Relaxed structures from a DFT study of Y on Al's site next to Zn on Al's site in Al2O3 (R-3c)

They can include metastable forms and reference structures, such as a clean host or a free molecule. Learned potentials proposed many of the starting structures, and made any amorphous part.

A periodic cell (Al74O114YZn, net moment 1 μB), relaxed in DD-r2SCAN (32.2% exact exchange):
190
Lattice="4.7188 10.8976 -4.2966 7.0782 -9.5354 -4.2966 -11.797 -1.3622 -4.2966" pbc="T T T"
O -0.724 -1.469 -11.817
O 1.633 0.115 -11.822
O -0.91 1.366 -11.828
Al -0.003 0.004 -10.984
Al 0.002 -2.723 -10.504
Al -2.35 1.367 -10.5
Al 2.351 1.368 -10.509
O -1.637 -5.333 -9.655
O -3.809 -4.071 -9.651
O 0.898 -4.085 -9.663
O -1.633 -2.833 -9.665
O 3.081 -2.831 -9.666
O 0.719 -1.257 -9.683
O -3.993 -1.248 -9.671
O 5.436 -1.243 -9.667
O -1.451 -0.017 -9.687
O 3.276 0.003 -9.684
O 0.715 1.247 -9.678
O -3.988 1.252 -9.667
O 5.446 1.251 -9.679
O -1.633 2.839 -9.667
O 3.1 2.833 -9.693
O -3.801 4.086 -9.666
O 0.918 4.077 -9.671
O -1.643 5.348 -9.677
Al 2.354 -1.354 -8.871
Al -0.01 -5.454 -8.83
Al -4.725 -5.437 -8.821
Al -2.359 -1.368 -8.833
Al 7.08 -1.317 -8.832
Al -4.712 2.727 -8.83
Al 0 2.722 -8.782
Al 4.726 2.723 -8.841
Al -2.357 6.811 -8.83
Al -2.365 -4.094 -8.351
Al 2.327 -4.093 -8.363
Al -4.705 0.008 -8.358
Al -0.008 -0.011 -8.371
Al 4.73 -0.007 -8.379
Al 9.445 0.009 -8.355
Al -2.347 4.093 -8.353
Al 2.37 4.081 -8.368
Al -4.719 -8.163 -8.35
Al -4.726 8.171 -8.344
O 1.656 -0.153 -7.569
O -0.777 1.428 -7.568
O 1.508 2.677 -7.589
O -0.92 -9.535 -7.532
O -3.084 -8.283 -7.532
O -5.448 -6.7 -7.518
O -0.73 -6.71 -7.528
O -3.279 -5.451 -7.516
O 1.432 -5.456 -7.518
O -5.447 -4.201 -7.519
O -0.734 -4.213 -7.517
O 3.974 -4.187 -7.516
O -3.072 -2.622 -7.515
O 1.609 -2.642 -7.534
O 6.354 -2.593 -7.51
O -5.578 -1.382 -7.512
O -0.911 -1.376 -7.52
O 3.81 -1.372 -7.523
O 8.526 -1.335 -7.508
O -3.085 -0.127 -7.523
O 6.356 -0.101 -7.523
O -5.435 1.477 -7.524
O 4.031 1.46 -7.544
O 8.721 1.48 -7.525
O -3.29 2.729 -7.532
O 6.172 2.724 -7.517
O -5.441 3.979 -7.514
O -0.716 4.032 -7.55
O 4.015 3.984 -7.543
O 8.721 3.978 -7.519
O -7.79 5.569 -7.512
O -3.084 5.563 -7.515
O 1.649 5.572 -7.534
O -5.627 6.809 -7.504
O -0.921 6.83 -7.525
O -3.085 8.066 -7.521
Al -7.076 -6.813 -6.675
Al -2.365 -6.815 -6.685
Al 2.342 -6.812 -6.668
Al -0.033 -2.758 -6.68
Al -4.7 -2.743 -6.677
Al 4.726 -2.727 -6.675
Al 9.45 -2.687 -6.667
Al 2.42 1.341 -6.741
Al -7.061 1.37 -6.678
Al -2.407 1.35 -6.712
Al 7.086 1.367 -6.684
Al -4.721 5.449 -6.682
Al 4.724 5.447 -6.681
Al 0.01 5.493 -6.704
Al -2.362 9.542 -6.694
Al 2.303 -1.466 -6.277
Al 2.359 -9.523 -6.208
Al -4.721 -5.463 -6.199
Al -0.007 -5.468 -6.208
Al 4.694 -5.451 -6.201
Al -7.067 -1.363 -6.178
Al -2.352 -1.361 -6.205
Al 7.085 -1.356 -6.207
Al -4.722 2.72 -6.202
Al 4.725 2.736 -6.211
Al -9.465 2.764 -6.211
Al -2.358 6.814 -6.209
Al 2.359 6.825 -6.2
Al 7.083 6.796 -6.202
Y 0.061 2.65 -5.829
O 3.257 -0.025 -5.562
O 3.075 2.658 -5.455
O 3.082 -8.062 -5.362
O 0.917 -6.818 -5.374
O 5.629 -6.808 -5.384
O -1.639 -5.564 -5.378
O 3.075 -5.56 -5.358
O 7.783 -5.544 -5.356
O -8.709 -3.984 -5.37
O -4 -3.984 -5.371
O 0.715 -4.015 -5.365
O 5.439 -3.979 -5.38
O -6.161 -2.725 -5.37
O -1.454 -2.74 -5.373
O 3.265 -2.745 -5.38
O 0.724 -1.567 -5.37
O -8.716 -1.476 -5.373
O -3.986 -1.483 -5.363
O 5.447 -1.473 -5.363
O -1.605 0.125 -5.38
O 1.185 0.953 -5.39
O -3.871 1.307 -5.388
O -8.545 1.36 -5.411
O 5.643 1.36 -5.372
O -6.364 2.611 -5.373
O -4.039 4.215 -5.362
O 5.452 4.2 -5.37
O -1.442 5.454 -5.372
O 3.316 5.488 -5.365
O 5.459 6.705 -5.361
O 0.713 6.807 -5.388
O 3.084 8.295 -5.366
O 0.922 9.566 -5.37
O -6.364 0.106 -5.344
O -1.937 2.626 -5.346
O 0.869 4.476 -5.342
Al 4.719 -8.17 -4.533
Al -2.365 -4.096 -4.533
Al 2.353 -4.102 -4.524
Al 0.035 -0.122 -4.492
Al -9.44 0.002 -4.541
Al -4.737 -0.021 -4.529
Al 4.814 -0.002 -4.463
Al -2.424 4.139 -4.509
Al 2.441 4.129 -4.524
Al 4.716 8.165 -4.522
Al 2.364 -6.816 -4.051
Al -0.001 -2.771 -4.052
Al -4.712 -2.722 -4.06
Al 4.712 -2.732 -4.056
Al -7.079 1.359 -4.059
Al -2.412 1.367 -4.062
Al 0.04 5.518 -4.051
Al 4.742 5.466 -4.058
Zn 2.364 1.375 -3.791
O -0.685 1.302 -3.329
O 1.533 2.995 -3.257
O -0.92 4.095 -3.274
O 1.641 -5.352 -3.213
O -0.913 -4.095 -3.217
O 3.807 -4.092 -3.223
O 1.637 -2.869 -3.213
O -3.08 -2.831 -3.229
O -5.44 -1.255 -3.222
O -0.753 -1.285 -3.227
O 3.997 -1.252 -3.23
O -3.276 0.003 -3.221
O 4.144 1.222 -3.203
O -5.448 1.251 -3.212
O -3.111 2.842 -3.182
O 3.814 4.091 -3.229
O 1.66 5.417 -3.184
O 1.379 -0.152 -3.148
Al -2.37 -1.363 -2.385
Al 2.368 -1.41 -2.36
Al -0.028 2.751 -2.368
Al 0.021 -0.035 -1.886
O -1.625 -0.093 -1.094
O 0.723 1.479 -1.102
O 0.913 -1.388 -1.03

A periodic cell (Al74O114YZn, charge -1), relaxed in DD-r2SCAN (32.2% exact exchange):
190
Lattice="4.7188 10.8976 -4.2966 7.0782 -9.5354 -4.2966 -11.797 -1.3622 -4.2966" pbc="T T T"
O -0.721 -1.549 -11.795
O 1.637 0.107 -11.815
O -1.026 1.046 -11.708
Al 0.011 -0.11 -10.924
Al -2.407 1.285 -10.558
Al -0.006 -2.767 -10.503
Al 2.414 1.359 -10.496
O -1.626 -5.336 -9.666
O -3.797 -4.062 -9.677
O 0.92 -4.098 -9.662
O -1.636 -2.847 -9.656
O 3.081 -2.835 -9.663
O 0.725 -1.284 -9.654
O 5.442 -1.26 -9.669
O 3.275 -0.015 -9.663
O 5.43 1.239 -9.663
O 0.735 1.256 -9.688
O -1.613 2.832 -9.715
O 0.895 4.069 -9.723
O -4.026 -1.272 -9.623
O -1.454 -0.041 -9.588
O -4.011 1.244 -9.646
O 3.108 2.84 -9.627
O -3.819 4.112 -9.64
O -1.653 5.368 -9.619
Al -4.729 -5.388 -8.864
Al 0.008 -5.455 -8.827
Al -2.376 -1.381 -8.812
Al 2.358 -1.369 -8.822
Al 7.084 -1.359 -8.831
Al -4.715 2.722 -8.829
Al -0.006 2.716 -8.831
Al 4.742 2.734 -8.822
Al -2.367 6.83 -8.815
Al -2.354 -4.091 -8.358
Al 2.363 -4.087 -8.357
Al -4.716 0.006 -8.351
Al 4.711 0.001 -8.358
Al 2.368 4.074 -8.351
Al -4.728 8.164 -8.357
Al -0.024 -0.008 -8.337
Al 9.433 0.026 -8.337
Al -2.355 4.098 -8.348
Y -4.787 -8.203 -8.082
O -0.843 -9.592 -7.538
O -2.799 -8.293 -7.485
O -0.688 -6.685 -7.519
O -5.598 -6.41 -7.483
O -3.28 -5.453 -7.524
O 1.454 -5.438 -7.519
O -0.72 -4.196 -7.514
O 3.994 -4.181 -7.529
O -5.43 -4.086 -7.539
O -3.07 -2.617 -7.506
O 1.636 -2.617 -7.519
O 6.353 -2.612 -7.527
O -0.91 -1.373 -7.492
O 3.795 -1.36 -7.522
O 8.517 -1.368 -7.523
O -5.642 -1.335 -7.509
O -3.09 -0.116 -7.497
O 1.627 -0.109 -7.525
O 6.327 -0.125 -7.513
O -5.44 1.478 -7.516
O -0.722 1.476 -7.517
O 3.992 1.469 -7.514
O -3.263 2.726 -7.525
O 1.441 2.723 -7.527
O 6.148 2.731 -7.508
O -5.439 3.973 -7.517
O -0.72 3.975 -7.528
O 3.991 3.979 -7.504
O 8.703 4.021 -7.459
O -7.795 5.526 -7.509
O 1.63 5.548 -7.535
O -3.084 5.56 -7.503
O -5.627 6.797 -7.515
O -0.912 6.819 -7.515
O -3.087 8.053 -7.514
O 8.614 1.371 -7.447
Al -2.3 -6.777 -6.661
Al 2.34 -6.818 -6.685
Al -4.712 -2.68 -6.682
Al 0.004 -2.725 -6.678
Al 4.718 -2.708 -6.685
Al 9.433 -2.722 -6.693
Al 7.032 1.345 -6.67
Al -7.074 1.362 -6.685
Al -2.361 1.36 -6.68
Al 2.358 1.36 -6.685
Al -4.715 5.443 -6.681
Al -0.004 5.45 -6.689
Al 4.722 5.446 -6.684
Al -2.337 9.511 -6.682
Al -7.156 -6.764 -6.642
Al 2.344 -9.547 -6.212
Al -4.751 -5.389 -6.204
Al 0.013 -5.433 -6.205
Al 4.703 -5.416 -6.241
Al -7.071 -1.36 -6.212
Al -2.348 -1.362 -6.197
Al 2.355 -1.361 -6.205
Al 7.073 -1.352 -6.212
Al -9.427 2.738 -6.22
Al -4.716 2.725 -6.207
Al 0 2.724 -6.208
Al 4.71 2.732 -6.206
Al -2.363 6.805 -6.204
Al 2.359 6.793 -6.206
Al 7.054 6.829 -6.204
O 5.642 -6.722 -5.511
O 2.919 -8.047 -5.411
O 0.88 -6.778 -5.362
O -1.639 -5.554 -5.373
O 3.082 -5.546 -5.372
O 7.828 -5.456 -5.441
O -8.715 -3.975 -5.365
O -3.994 -3.964 -5.365
O 0.726 -3.968 -5.369
O 5.429 -3.932 -5.393
O -6.162 -2.711 -5.36
O -1.446 -2.733 -5.368
O 3.263 -2.714 -5.369
O -8.698 -1.49 -5.378
O -3.989 -1.467 -5.365
O 0.723 -1.473 -5.381
O 5.428 -1.452 -5.383
O -6.345 0.11 -5.386
O -1.634 0.112 -5.371
O 3.077 0.113 -5.377
O -8.5 1.363 -5.386
O -3.801 1.364 -5.376
O 0.912 1.361 -5.378
O 5.616 1.368 -5.368
O -6.348 2.618 -5.375
O -1.635 2.613 -5.381
O 3.077 2.614 -5.376
O -3.992 4.199 -5.378
O 0.727 4.199 -5.391
O 5.445 4.196 -5.366
O -1.447 5.45 -5.389
O 3.276 5.433 -5.382
O 0.717 6.697 -5.383
O 5.434 6.696 -5.367
O 3.076 8.223 -5.367
O 0.909 9.53 -5.377
Zn 4.685 -8.208 -4.738
Al -9.386 -0.02 -4.558
Al -2.359 -4.086 -4.529
Al 2.361 -4.084 -4.528
Al -4.715 0.008 -4.533
Al -0.001 -0.005 -4.535
Al 4.711 0.009 -4.535
Al -2.351 4.086 -4.546
Al 2.356 4.086 -4.54
Al 4.701 8.163 -4.533
Al 2.391 -6.819 -4.054
Al -4.713 -2.724 -4.057
Al -0.001 -2.731 -4.064
Al 4.719 -2.707 -4.058
Al -7.075 1.355 -4.064
Al 2.351 1.365 -4.06
Al 4.722 5.437 -4.061
Al 0.005 5.458 -4.072
Al -2.355 1.367 -4.049
O -0.715 -1.27 -3.253
O -5.452 1.248 -3.253
O -3.105 2.844 -3.25
O -0.913 4.109 -3.277
O 1.653 5.356 -3.257
O 1.636 -5.336 -3.218
O -0.914 -4.1 -3.232
O 3.768 -4.042 -3.209
O -3.078 -2.845 -3.226
O 1.621 -2.83 -3.218
O -5.426 -1.26 -3.22
O 3.995 -1.242 -3.226
O -3.267 0.003 -3.214
O 1.456 -0.021 -3.248
O -0.714 1.247 -3.232
O 3.988 1.257 -3.227
O 1.639 2.847 -3.24
O 3.81 4.082 -3.227
Al -2.341 -1.384 -2.379
Al 2.364 -1.366 -2.389
Al 0.002 2.755 -2.379
Al 0.023 -0.019 -1.926
O 0.927 -1.383 -1.075
O -1.57 -0.264 -1.113
O 0.801 1.431 -1.149

A periodic cell (Al74O114YZn, net moment 1 μB), relaxed in r2SCAN:
190
Lattice="4.7594 10.9914 -4.332 7.1392 -9.6175 -4.332 -11.8986 -1.3739 -4.332" pbc="T T T"
O -0.727 -1.483 -11.91
O 1.648 0.115 -11.918
O -0.918 1.376 -11.923
Al -0.001 0.004 -11.072
Al 0.004 -2.743 -10.583
Al -2.37 1.377 -10.583
Al 2.373 1.377 -10.591
O -4.03 -1.262 -9.751
O 0.729 -1.266 -9.751
O 5.486 -1.255 -9.75
O -1.463 -0.016 -9.765
O 3.303 0.002 -9.758
O 0.722 1.257 -9.756
O 5.494 1.261 -9.76
O 3.128 2.858 -9.774
O 0.929 4.113 -9.751
O -1.658 5.395 -9.761
O -1.647 -5.381 -9.733
O -3.835 -4.113 -9.733
O 0.907 -4.116 -9.737
O -1.647 -2.858 -9.742
O 3.109 -2.857 -9.744
O -4.022 1.262 -9.747
O -1.645 2.863 -9.746
O -3.832 4.12 -9.745
Al -4.761 -5.49 -8.9
Al -0.006 -5.497 -8.9
Al -2.382 -1.377 -8.909
Al 2.379 -1.369 -8.921
Al 7.141 -1.329 -8.908
Al -4.752 2.748 -8.905
Al 0.006 2.743 -8.863
Al 4.768 2.745 -8.919
Al -2.379 6.87 -8.907
Al -4.758 -8.239 -8.418
Al -2.381 -4.127 -8.414
Al 2.35 -4.118 -8.42
Al -4.761 0.003 -8.429
Al -0.005 -0.009 -8.433
Al 4.77 -0.009 -8.44
Al 9.528 0.007 -8.417
Al -2.371 4.13 -8.425
Al 2.393 4.111 -8.432
Al -4.766 8.241 -8.41
O -0.927 -9.619 -7.593
O -3.108 -8.356 -7.593
O -5.489 -6.76 -7.582
O -0.734 -6.763 -7.588
O -3.304 -5.5 -7.579
O 1.447 -5.498 -7.576
O -5.49 -4.24 -7.583
O -0.734 -4.24 -7.575
O 4.016 -4.228 -7.577
O -3.106 -2.643 -7.579
O 1.642 -2.649 -7.578
O 6.414 -2.621 -7.576
O -5.661 -1.387 -7.585
O -0.922 -1.384 -7.579
O 3.851 -1.394 -7.6
O 8.603 -1.354 -7.569
O -3.122 -0.131 -7.587
O 1.668 -0.141 -7.61
O 6.414 -0.105 -7.586
O -0.788 1.443 -7.628
O -5.49 1.488 -7.586
O 4.072 1.479 -7.61
O 8.797 1.49 -7.585
O 1.526 2.694 -7.647
O 6.23 2.749 -7.582
O -3.319 2.75 -7.593
O -5.487 4.014 -7.573
O 4.051 4.02 -7.603
O 8.798 4.011 -7.581
O -0.72 4.08 -7.625
O -7.856 5.616 -7.571
O -3.11 5.61 -7.577
O 1.666 5.622 -7.597
O -5.676 6.868 -7.564
O -0.93 6.893 -7.59
O -3.112 8.135 -7.583
Al 2.459 1.331 -6.774
Al -2.435 1.354 -6.768
Al 0.015 5.558 -6.767
Al -7.133 -6.872 -6.735
Al -2.383 -6.875 -6.741
Al 2.36 -6.869 -6.724
Al -4.752 -2.762 -6.74
Al -0.011 -2.766 -6.733
Al 4.769 -2.751 -6.735
Al 9.534 -2.719 -6.721
Al -7.127 1.391 -6.726
Al 7.149 1.377 -6.742
Al -4.761 5.497 -6.734
Al 4.767 5.496 -6.737
Al -2.383 9.622 -6.748
Al 2.379 -9.606 -6.258
Al -4.759 -5.508 -6.25
Al -0.006 -5.507 -6.254
Al -2.377 -1.381 -6.257
Al 2.368 -1.419 -6.277
Al 7.151 -1.374 -6.257
Al -4.764 2.746 -6.25
Al -9.537 2.777 -6.256
Al 4.774 2.759 -6.269
Al -2.381 6.873 -6.257
Al 7.146 6.856 -6.251
Al 4.74 -5.505 -6.246
Al -7.136 -1.387 -6.243
Al 2.385 6.884 -6.249
Y 0.033 2.728 -5.908
O 3.249 0.029 -5.531
O 3.1 2.691 -5.506
O 3.108 -8.131 -5.407
O 0.925 -6.874 -5.418
O 5.683 -6.87 -5.428
O -1.651 -5.611 -5.42
O 3.103 -5.608 -5.4
O 7.857 -5.601 -5.411
O -8.786 -4.018 -5.412
O -4.034 -4.017 -5.417
O 0.726 -4.043 -5.406
O 5.493 -4.024 -5.428
O -6.216 -2.75 -5.418
O -1.463 -2.761 -5.417
O 3.306 -2.766 -5.417
O 0.731 -1.562 -5.405
O -8.793 -1.49 -5.42
O -4.029 -1.496 -5.414
O 5.509 -1.505 -5.411
O -6.428 0.104 -5.401
O -1.637 0.119 -5.42
O 1.106 1.014 -5.416
O -3.913 1.317 -5.432
O -8.614 1.374 -5.445
O 5.693 1.377 -5.42
O -6.419 2.635 -5.414
O -1.964 2.641 -5.386
O 5.5 4.236 -5.415
O -4.074 4.252 -5.404
O 0.888 4.526 -5.386
O -1.45 5.494 -5.42
O 3.348 5.535 -5.407
O 5.509 6.764 -5.403
O 0.721 6.867 -5.435
O 3.111 8.365 -5.407
O 0.929 9.647 -5.413
Al 4.76 -8.242 -4.572
Al -2.383 -4.13 -4.574
Al 2.379 -4.133 -4.565
Al -9.519 0 -4.582
Al -4.786 -0.023 -4.573
Al 4.808 -0.017 -4.571
Al 2.466 4.163 -4.557
Al 4.758 8.236 -4.558
Al -0.003 -0.124 -4.514
Al -2.448 4.172 -4.545
Al 2.386 -6.872 -4.082
Al 0.003 -2.794 -4.084
Al 4.757 -2.757 -4.088
Al -4.753 -2.744 -4.096
Al -7.143 1.372 -4.086
Al -2.442 1.377 -4.087
Al 4.786 5.515 -4.089
Al 0.041 5.562 -4.083
Zn 2.419 1.313 -3.99
O -3.107 -2.854 -3.257
O -5.49 -1.266 -3.253
O 4.03 -1.267 -3.252
O -0.714 1.295 -3.331
O 1.58 2.965 -3.298
O -0.914 4.115 -3.311
O 3.85 4.129 -3.253
O 1.657 -5.396 -3.239
O -0.919 -4.129 -3.242
O 3.843 -4.128 -3.249
O 1.653 -2.891 -3.239
O -0.761 -1.301 -3.245
O 1.387 -0.139 -3.179
O -3.311 -0.001 -3.247
O 4.144 1.248 -3.235
O -5.498 1.261 -3.241
O -3.139 2.866 -3.205
O 1.676 5.442 -3.207
Al -2.394 -1.376 -2.402
Al 2.387 -1.418 -2.385
Al -0.013 2.756 -2.398
Al 0.017 -0.029 -1.894
O -1.641 -0.098 -1.096
O 0.73 1.489 -1.105
O 0.92 -1.397 -1.042

A periodic cell (Al74O114YZn, charge -1), relaxed in r2SCAN:
190
Lattice="4.7594 10.9914 -4.332 7.1392 -9.6175 -4.332 -11.8986 -1.3739 -4.332" pbc="T T T"
O -0.727 -1.562 -11.892
O 1.652 0.107 -11.911
O -1.034 1.054 -11.803
Al 0.013 -0.111 -11.015
Al -0.006 -2.791 -10.588
Al -2.428 1.296 -10.646
Al 2.433 1.371 -10.58
O -3.83 -4.098 -9.757
O 0.742 1.266 -9.766
O -1.628 2.856 -9.794
O 0.903 4.106 -9.801
O -1.64 -5.381 -9.746
O 0.928 -4.133 -9.742
O -1.65 -2.872 -9.736
O 3.107 -2.86 -9.742
O -4.061 -1.284 -9.701
O 0.731 -1.295 -9.734
O 5.489 -1.27 -9.749
O -1.466 -0.041 -9.667
O 3.303 -0.014 -9.742
O 5.477 1.25 -9.742
O -4.046 1.255 -9.726
O 3.134 2.864 -9.706
O -3.851 4.148 -9.719
O -1.667 5.413 -9.698
Al 0.007 -5.503 -8.902
Al -4.769 -5.438 -8.94
Al -2.396 -1.392 -8.887
Al 2.379 -1.38 -8.897
Al 7.145 -1.371 -8.905
Al -4.755 2.746 -8.903
Al -0.006 2.739 -8.907
Al 4.783 2.758 -8.897
Al -2.387 6.888 -8.89
Al -2.374 -4.126 -8.425
Al 2.383 -4.122 -8.424
Al -4.756 0.006 -8.417
Al -0.025 -0.008 -8.403
Al 4.751 0.001 -8.424
Al 9.513 0.029 -8.402
Al -2.375 4.133 -8.414
Al 2.389 4.108 -8.418
Al -4.769 8.234 -8.424
Y -4.834 -8.277 -8.15
O -0.853 -9.673 -7.599
O -0.696 -6.743 -7.581
O -3.309 -5.499 -7.586
O 1.466 -5.486 -7.581
O -0.726 -4.232 -7.576
O 4.028 -4.217 -7.59
O -5.477 -4.123 -7.6
O -3.097 -2.639 -7.568
O 1.65 -2.64 -7.581
O 6.408 -2.634 -7.589
O -0.918 -1.385 -7.553
O 3.827 -1.371 -7.584
O 8.59 -1.379 -7.584
O -5.691 -1.347 -7.571
O -3.116 -0.117 -7.558
O 1.641 -0.111 -7.586
O 6.382 -0.126 -7.575
O -5.487 1.491 -7.578
O -0.729 1.489 -7.578
O 4.027 1.482 -7.576
O -3.292 2.749 -7.587
O 1.454 2.746 -7.589
O 6.202 2.755 -7.571
O -5.485 4.007 -7.579
O -0.726 4.009 -7.59
O 4.026 4.014 -7.566
O -7.863 5.574 -7.571
O -3.11 5.608 -7.565
O 1.645 5.596 -7.597
O -5.676 6.855 -7.577
O -0.92 6.878 -7.577
O -3.113 8.123 -7.576
O -2.83 -8.365 -7.546
O -5.643 -6.468 -7.544
O 8.689 1.383 -7.506
O 8.779 4.055 -7.519
Al 9.514 -2.745 -6.75
Al 2.36 -6.876 -6.743
Al -7.216 -6.823 -6.698
Al -2.323 -6.836 -6.719
Al -4.753 -2.704 -6.739
Al 0.004 -2.749 -6.734
Al 4.759 -2.731 -6.742
Al -7.135 1.374 -6.742
Al -2.382 1.372 -6.736
Al 2.378 1.372 -6.742
Al 7.092 1.357 -6.727
Al -4.756 5.49 -6.738
Al -0.004 5.497 -6.746
Al 4.763 5.493 -6.742
Al -2.358 9.594 -6.739
Al 2.365 -9.629 -6.261
Al 0.013 -5.481 -6.254
Al 4.742 -5.462 -6.291
Al -4.791 -5.437 -6.254
Al -7.132 -1.372 -6.261
Al 2.375 -1.373 -6.254
Al 7.134 -1.364 -6.26
Al -4.758 2.748 -6.256
Al 0 2.748 -6.257
Al -9.508 2.762 -6.269
Al 4.751 2.755 -6.256
Al -2.383 6.864 -6.253
Al 2.38 6.852 -6.255
Al 7.115 6.887 -6.253
Al -2.368 -1.373 -6.246
O 5.692 -6.777 -5.557
O 2.945 -8.116 -5.455
O 7.896 -5.505 -5.486
O 0.889 -6.837 -5.407
O -1.653 -5.602 -5.418
O 3.109 -5.595 -5.416
O -8.79 -4.009 -5.409
O -4.029 -3.998 -5.409
O 0.732 -4.003 -5.413
O 5.476 -3.967 -5.437
O -1.458 -2.757 -5.412
O -6.216 -2.734 -5.404
O 3.291 -2.738 -5.413
O -8.773 -1.502 -5.422
O -4.023 -1.479 -5.41
O 0.729 -1.486 -5.425
O 5.475 -1.465 -5.427
O -6.4 0.111 -5.43
O -1.649 0.113 -5.415
O 3.104 0.114 -5.421
O -8.574 1.375 -5.43
O -3.834 1.376 -5.42
O 0.92 1.373 -5.422
O 5.665 1.38 -5.412
O -6.403 2.641 -5.419
O -1.649 2.635 -5.425
O 3.103 2.636 -5.42
O -4.026 4.235 -5.422
O 0.733 4.235 -5.435
O 5.492 4.233 -5.41
O -1.46 5.497 -5.433
O 3.305 5.48 -5.426
O 0.723 6.755 -5.427
O 5.481 6.754 -5.411
O 3.103 8.296 -5.412
O 0.917 9.612 -5.42
Zn 4.729 -8.276 -4.79
Al -2.38 -4.122 -4.568
Al 2.382 -4.12 -4.567
Al -9.47 -0.019 -4.598
Al -4.756 0.009 -4.573
Al -0.001 -0.005 -4.575
Al 4.752 0.009 -4.574
Al -2.371 4.121 -4.586
Al 2.376 4.122 -4.58
Al 4.742 8.234 -4.573
Al 2.415 -6.879 -4.085
Al -0.001 -2.754 -4.095
Al -4.753 -2.747 -4.089
Al 4.76 -2.73 -4.09
Al -7.136 1.366 -4.095
Al -2.375 1.378 -4.08
Al 2.372 1.377 -4.091
Al 0.005 5.505 -4.104
Al 4.762 5.484 -4.092
O -0.921 -4.136 -3.258
O -3.104 -2.869 -3.252
O -0.721 -1.281 -3.279
O 4.029 -1.252 -3.252
O 1.468 -0.021 -3.275
O -5.499 1.258 -3.279
O -0.721 1.258 -3.257
O 4.023 1.267 -3.254
O -3.131 2.869 -3.277
O 1.653 2.871 -3.267
O -0.921 4.145 -3.304
O 3.843 4.118 -3.254
O 1.668 5.402 -3.285
O 1.651 -5.383 -3.244
O 3.801 -4.078 -3.236
O 1.636 -2.855 -3.245
O -5.473 -1.271 -3.246
O -3.295 0.003 -3.24
Al -2.361 -1.396 -2.4
Al 2.385 -1.377 -2.411
Al 0.003 2.779 -2.4
Al 0.023 -0.018 -1.94
O 0.806 1.443 -1.159
O 0.935 -1.394 -1.083
O -1.584 -0.266 -1.121
